Computed values

Calculations on gaseous ScCl3(SMe2)⁻ (doublet, anion of: trichloro(dimethyl sulfide)scandium) with ωB97X-D3(BJ) yield a largest Cl–Sc–S bond angle of 134 deg.